First-principles data

Pd5ZnP (P4/mmm), (110) single crystal, in-plane transport perpendicular to [1-10], fully diffuse surface scattering (p = 0)
functional: r2SCAN + a Boltzmann size-effect model
remark: not checked against measurements; its bulk resistivity comes from a calculation that missed its lab check
resistivity at 295 K for a film thickness of 5 nm: 19.9 μΩ·cm
resistivity at 295 K for a film thickness of 10 nm: 15.5 μΩ·cm
resistivity at 295 K for a film thickness of 20 nm: 13.1 μΩ·cm

Si vacancy (V_Si) near the interface of a coherent Si0.75Ge0.25 film on Si(001), d = 2.1 Å from interface 1 into Si0.75Ge0.25, NN: 4 Si
functional: HSE06
remark: one site in one model; this method missed its lab check
isotropic hyperfine coupling constant A_iso of the 29Si nucleus with the most spin density, charge state -1: -356.2 MHz